Simulation summary

In(101) [I4/mmm]/K3Sb(10-10) [P6_3/mmc] interface, coincidence cell 2 / r2SCAN+rVV10 / minimum interfacial distance 2.87 Å / potential step due to the interface dipole 2.43 eV
Cr(110) on CaWO4(001) (scheelite structure) / r2SCAN+rVV10 (remark: this method failed a lab check: a work of adhesion's change between two substrates) / interface separation energy 1.54 J/m2 / metal–substrate work of adhesion W_a (not exceeding 2σ_metal) 1.54 J/m2 / equilibrium wetting angle θ_eq 121 deg